DFT results

| Crystal | Symmetry | System | Method | Remark | Result |
|---|---|---|---|---|---|
| amorphous Ga-Zn oxide (Ga:Zn = 1:1) | - | O atom (neighbours Ga at 1.88 Å (which has 3 O), Ga at 1.92 Å (5 O), Zn at 1.99 Å (4 O); 1.79 Å from the defect) at an O vacancy with one H 4.0 Å away (charge -1; as H on metal; the missing O was bonded to 2 Ga and 2 Zn; the metals nearest to the vacant site are Ga at 1.3 Å, Zn at 1.8 Å, Zn at 2.1 Å, Zn at 3.2 Å and Zn at 3.4 Å) | HSE06 ΔSCF on r²SCAN geometries | not checked against measurements; a learned potential made the glass; metals trap two of the electrons; without the cell's charged background, about 0.2 eV higher per unit of positive charge | XPS chemical shift ΔE_b of the O 1s level relative to its mean in the defect-free film -1.22 eV |
| GeO2/Ge(001) | - | O atom (bonded to 2 Ge at 1.74 to 1.77 Å with an angle of 129°; 4.2 Å from the defect's centre; at the interface) at a Ge dangling bond (backed by three Ge) (charge -1; 1.1 Å into the Ge from the interface) in a stack | r²SCAN ΔSCF on HSE06 geometries | atoms' shifts narrowly missed their lab check; one small model of the interface | O 1s core-level shift relative to the same atom in the defect-free structure -0.25 eV |
| m-HfO2(001) on a-SiO2 | - | O atom (bonded to 1 H at 0.98 Å, 1 Si at 1.68 Å and 1 Hf at 2.33 Å; bonded to the added H; 1.5 Å into the amorphous SiO2 from the interface) at an O vacancy with added 2 H (charge +4; 0.1 Å into the amorphous SiO2 from the interface) in a stack | r²SCAN ΔSCF on HSE06 geometries | atoms' shifts narrowly missed their lab check; one small model of the interface; the passivant doesn't stay bonded at the defect; includes this model's interface dipole | ΔE_B(O 1s) relative to the average inside defect-free monoclinic HfO2 4.13 eV |
| non-crystalline HfO2 layer over a non-crystalline InGa3Zn2O8 underlayer | - | O atom (bonded to 3 Hf at 2.07 to 2.20 Å and 1 In at 2.45 Å; 2.5 Å from the defect's centre; 0.6 Å into the amorphous HfO2 from the interface) at an O vacancy (charge 0; 2.0 Å into the amorphous HfO2 from the interface) in a stack | HSE06 ΔSCF | atoms' shifts narrowly missed their lab check; one small model of the interface; this charge may be bound only by the small cell | O 1s XPS peak shift toward higher binding energy from the average position inside the amorphous HfO2 before the defect is introduced 0.65 eV |
| amorphous multicomponent oxide with In, Ga and Zn cations in a mole ratio of 3:1:1 | - | O atom (of a hydroxyl; neighbours Ga at 1.88 Å (which has 4 O), Zn at 2.15 Å (5 O), In at 2.32 Å (6 O); H at 1.023 Å; 1.02 Å from the defect) at interstitial H (charge +1; as a hydroxyl; nearest metals In at 2.5 Å, Ga at 2.6 Å, Zn at 2.6 Å, In at 2.6 Å and In at 2.7 Å) | LAK ΔSCF on r²SCAN geometries | a learned potential made the glass; without the cell's charged background, about 0.2 eV higher per unit of positive charge | XPS chemical shift ΔE_b of the O 1s level relative to its mean in the defect-free film 1.29 eV |
| cubic cuprous oxide (Cu2O) | Pn-3m | substitutional Zn on the Cu site paired with an O vacancy, charge -1, atom: O with 3 Cu at 1.84 to 1.86 Å and 1 Zn at 2.01 Å, 2.0 Å from the defect | HSE06 ΔSCF on r²SCAN geometries | such values missed their lab check | O 1s core-level shift (CLS) referenced to the ideal bulk crystal -1.04 eV |
| m-hafnium oxide | - | substitutional Nb on the Hf site paired with a Hf vacancy, charge -3, atom: O with 1 Nb at 1.85 Å and 1 Hf at 2.02 Å, 1.9 Å from the defect | HSE06 ΔSCF on r²SCAN geometries | such values missed their lab check | O 1s BE shift referenced to the same crystallographic site in the pristine host -0.77 eV; ΔE_B(O 1s) relative to the perfect-crystal O site average -1.03 eV |
| non-passivated (11-20) surface of 4H-SiC | - | O atom (bonded to H and C, and to Si of the surface) of intact adsorbed MeOH, coverage 0.93 per nm² | PBEsol ΔSCF on r²SCAN+rVV10 geometries | not checked against measurements; at best metastable, as a reacted form is lower | O 1s core-level shift relative to O bonded to H and C in gas-phase methanol 0.06 eV |
| amorphous In-Ga oxide (In:Ga = 1:2) | - | O atom (neighbours Ga at 1.84 Å (which has 4 O), Ga at 1.89 Å (5 O), Ga at 1.95 Å (4 O); 3.61 Å from the defect) at an O vacancy with one H 3.6 Å away (charge -1; as H on metal; the missing O was bonded to 1 In and 2 Ga; the metals nearest to the vacant site are In at 1.5 Å, Ga at 1.7 Å, In at 2.5 Å, Ga at 3.0 Å and Ga at 3.3 Å) | HSE06 ΔSCF on r²SCAN geometries | not checked against measurements; a learned potential made the glass; metals trap two of the electrons, and in HSE06 such forms are almost never as stable as charge +1; without the cell's charged background, about 0.2 eV higher per unit of positive charge | XPS chemical shift ΔE_b of the O 1s level relative to its mean in the defect-free film -0.17 eV |
| amorphous SiO2 with 4.1 OH per nm² | - | O atom (in C2H7O3Si; bonded to H and Si; donating an H bond to O) of the adsorbed product of the step O-Si(OMe)3* + H2O → O-Si(OH)(OMe)2* + MeOH (earlier: Si(OMe)4 binds at O-H and loses OMe as MeOH), coverage 0.69 per nm² | HSE06 ΔSCF on r²SCAN+rVV10 geometries | not checked against measurements; one small patch, and a learned potential made the glass; the surface is metastable, as it has a lower form; the product may have lower forms | E_B(O 1s) − E_B(O 1s of O bonded to 2 H in gas-phase H2O) -1.92 eV |
| amorphous In2O3 | - | O atom (of a hydroxyl; neighbours In at 2.22 Å (which has 5 O), In at 2.30 Å (6 O), In at 2.38 Å (6 O); H at 0.980 Å; 0.98 Å from the defect) at interstitial H (charge +1; as a hydroxyl; nearest metals In at 2.4 Å, In at 2.6 Å, In at 2.7 Å, In at 2.9 Å and In at 3.0 Å) | r²SCAN ΔSCF | a learned potential made the glass; without the cell's charged background, about 0.2 eV higher per unit of positive charge | XPS chemical shift ΔE_b of the O 1s level relative to its mean in the defect-free film 1.57 eV |
| indium gallium oxide (amorphous, 1 In per 5 Ga) | - | O atom (neighbours Ga at 1.90 Å (which has 4 O), Ga at 1.97 Å (3 O), In at 2.12 Å (6 O); 2.34 Å from the defect) at an O vacancy with one H 2.9 Å away (charge -1; as H on metal; the missing O was bonded to 4 Ga; the metals nearest to the vacant site are Ga at 1.4 Å, Ga at 1.5 Å, Ga at 2.4 Å, Ga at 3.5 Å and Ga at 3.8 Å) | LAK ΔSCF on r²SCAN geometries | not checked against measurements; a learned potential made the glass; metals trap two of the electrons, and in HSE06 such forms are almost never as stable as charge +1; without the cell's charged background, about 0.2 eV higher per unit of positive charge | XPS chemical shift ΔE_b of the O 1s level relative to its mean in the defect-free film -0.96 eV |